First-principles data

N2 adsorbed on Rh(111) precovered with 3.0 PF3 per nm² (1.01 nm² cell) was studied in rev-vdW-DF2, where its closest N(ads)–Rh(surf) contact equals 1.93 Å and its intra-adsorbate N–N bond length equals 1.12 Å.